Simulation summary

Q: What does HSE06 hybrid DFT give for BrCaCsO₆Sr [R3, no. 146] (with the lattice vectors of CsSrCaO₆I) (remark: doubtful)?
A: The directionally averaged hole effective mass (harmonic mean) is 4.851 mₑ.